DFT results

| compound | space group | system | theory | remark | result | measured |
|---|---|---|---|---|---|---|
| rock-salt AgCl | Fm-3m | - | GLLB-SC | - | reciprocal of the direction-averaged inverse hole effective mass 0.694 m_e | - |
| rhombohedral ZnS | R3m | under biaxial strain of +3% in the (0001) plane | r²SCAN+D3(BJ)-ATM | - | energy difference ΔE with respect to the unstrained lattice 17.00 meV per atom; average in-plane stress (σxx + σyy)/2 (tensile > 0) 4.499 GPa | - |
| chalcopyrite ZnSiAs2 | - | 0.5 GPa | PBEsol | doubtful | ε∞ (isotropic average) 12.92; zero-frequency electronic refractive index (directional average) 3.594 | ZnSiAs2 (I-42d) at ambient pressure: electronic permittivity 10.475 (along c); ZnSiAs2 (chalcopyrite, I-42d) at ambient pressure: refractive index 3.19 (at 10600 nm) |
| tetragonal Mn2Fe2Ni | I4mm | +0.5% uniaxial strain parallel to [001] | r2SCAN | - | computed bandgap energy 0.0 eV | - |